First-principles data

[r2SCAN+rVV10] hydroxylated α-cristobalite SiO2(101) (single silanols, 4.9 OH/nm²), gain peak (mostly the O-H stretch of weakly hydrogen-bonded OH bonded to Si) in the infrared difference spectrum (after less before, reacting groups only, field normal to the surface, 20 cm-1 line width) of the step O-H* + Hf(MeCp)2Me(OMe) → O-Hf(MeCp)2Me* + MeOH, 1.6 nm² surface cell (remark: such values missed their lab check in r2SCAN+rVV10; the product may have lower forms): vibrational frequency in the harmonic approximation = 3739 cm⁻¹